Simulation summary

Q: What does GGA-PBEsol give for the (100) surface of Ta3W2Mo (P2/m) (5.6 Å film)?
A: The N(E) within ~0.2 eV of EF is 0.959 states/eV per atom.

Q: What does r2SCAN+SOC give for a neutral missing In atom in Au9CuIn2 (P4/mmm) (24-atom cell)?
A: The N(E) within ~0.4 eV of EF is 0.307 states/eV per atom.

Q: What does rev-vdW-DF2 give for Zr3TaSe7Te (Cm)?
A: The N(E) within ~0.4 eV of EF is 0.342 states/eV per atom.

Q: What does vdW-DF-C09 give for a neutral S vacancy (site 6 of 8) in Hf2ZrTiS8 (P3m1) (36-atom cell) (remark: doubtful: the moment doesn't fit the electron count, so bands are partly filled on this k-mesh)?
A: The net μ_spin per cell is 1.893 Bohr magnetons and the maximum local spin moment is 0.552 Bohr magnetons.

Task: estimate the r2SCAN meta-GGA result for a neutral Sr vacancy (next to 12 Sr) in Sr3Ca5 (R-3m) (32-atom cell).
Answer: N(E) within ~0.4 eV of EF 1.129 states/eV per atom

Q: What does r2SCAN meta-GGA give for a Cl-for-S substitution (next to 3 In and 1 Rh) in RhIn2S4 (Imma) (1 in 16)?
A: The cell parameter a is 7.421 angstrom, the length of lattice vector b is 7.746 angstrom, the unit cell dimension c is 10.45 angstrom, the average nearest-neighbor distance at the 4-coordinate dopant site is 2.897 angstrom and the change in average atomic volume is 0.789 %.

Q: What does GGA-PBEsol give for a neutral missing Cd atom in pyrite-type CdO2 (24-atom cell, Cd-rich)?
A: The energy of formation is 2.97 eV.

Task: estimate the r2SCAN meta-GGA result for a neutral missing Pd atom (6-fold site) in Pd5CuSe8 (I-4m2) (28-atom cell, from the pure elements).
Answer: energy of formation 2.08 eV

Task: estimate the r2SCAN+D3(BJ) result for a Sb-for-Sn substitution (next to 3 S and 3 Se) in NbSn4S8Se2 (P-3m1) (1 in 16).
Answer: N(E) within ~0.4 eV of EF 0.212 states/eV per atom

Q: What does SevenNet-0 (machine-learned potential) give for Ti8FeCo7 (Cmmm) (middle pair)?
A: The pair binding energy (negative = bound) is 0.019 eV.

Q: What does DFT-LDA give for a neutral missing Al atom (next to 6 Al, 2 Ru and 4 W) in W2RuCuAl4 (Pmm2) (32-atom cell, from the pure elements) (remark: doubtful: it includes the strain energy of another functional's geometry)?
A: The energy of formation is 2.79 eV.

Task: estimate the HSE06 hybrid DFT result for the (10-10) Ti6Pb2O surface (P-3m1) (5.1 Å film).
Answer: calculated Eg 0.00 eV

Q: What does r2SCAN meta-GGA give for an Ag-for-Rh substitution in Zr5Rh2Pt (Fmmm) (1 in 8)?
A: The cell parameter a is 9.271 angstrom, the length of lattice vector b is 9.919 angstrom, the unit cell dimension c is 13.86 angstrom, the average nearest-neighbor distance at the 9-coordinate dopant site is 2.879 angstrom and the change in average atomic volume is 0.869 %.

Q: What does PET-OMat-S (machine-learned potential) give for a Cd-for-Mg substitution in Mg2Cu3P (P63/mmc) (1 in 12)?
A: The substitution energy E_sub is 0.59 eV.

Task: estimate the r2SCAN meta-GGA result for the (010) CsC surface (Pnma) (9.8 Å film) (remark: doubtful: the cells may differ in a second way, such as a distortion that only some of them made, so their differences needn't come from the stated change).
Answer: CBM depth below vacuum 0.32 eV

Q: What does r2SCAN meta-GGA give for 2H-NbS2 (remark: doubtful: a missing or small moment may come from starting with too little spin, or none)?
A: The N(E) within ~0.4 eV of EF is 0.694 states/eV per atom.